Simulation summary

Formula  Case  Theory  Remark  Result
CH on S's site in free-standing monolayer GaS  -  HSE06 hybrid DFT  -  stable charge state at midgap Fermi level -1 e; maximum stable defect charge q_max 1 e; lower end of the range of stable charges -1 e
gas-phase abstraction reaction between Co(acac)2 and oxygen atoms producing Co(CH3C(O)CHC(CH2)O)(acac) plus OH  acac: acetylacetonate  ωB97X-D3(BJ)  -  ΔS_rxn at 298 K and 1 bar 26.3 J/(mol K); ΣZPE(products) − ΣZPE(reactants) -12.7 kJ/mol
Ru(0001), with a quarter layer of O in hcp hollows (2×2)  band of the rock of CH3 bonded to C (mixed with the twist of CH2 bonded to C and Zn; the 3rd highest in wavenumber of 4 such; 3 modes per cell) at the reacting site after the step ZnEt2 → ZnEt* + Et*, 1.0 nm² supercell  r2SCAN+rVV10  the product may have lower forms  fraction of the band's vibrational character from the assigned motion 57 %
the reactant complex of the gas-phase ligand exchange Pt(CH3)2(cod) + AlH(CH3)2 → PtH(CH3)(cod) + Al(CH3)3  singlet; cod: 1,5-cyclooctadiene  PW6B95-D3(BJ)//ωB97X-D3(BJ)  not checked against measurements  298 K enthalpy referenced to the isolated reactants -64.1 kJ/mol